First-principles data

compound & space group & method & remark & elastic tensor component C$_{44}$ [GPa] & Poisson's ratio (Voigt–Reuss–Hill average) \\
\hline
B$_{6}$N$_{5}$As & P-6m2 & GFN1-xTB (tight binding) & doubtful: it relaxed to a cell whose proportions differ from the given one's by over 8% & 4.99 & 0.358 \\